PBEsol gives SnGeC3Si7 (Cm) a cell volume per atom of 15.1 Å3/atom. HSE06 predicts that monoclinic La₂NiRuO₆ (P2₁/c, monoclinic) has a maximum local spin moment of 1.739 μB. PBEsol+DMFT gives trigonal Fe₃Co₄Ge₂ (P-3m1, trigonal) a largest paramagnetic-state d-shell local moment at long times of 2.556 μB and a maximum short-time (τ = 0) d-shell moment of 2.750 μB. HSE06 predicts that a chromium-on-titanium substitution in NiAs-type TiSe (P6₃/mmc, hexagonal) (site fraction 1/18) has a M_tot per cell of 0.086 μB and a maximum local spin moment of 3.969 μB.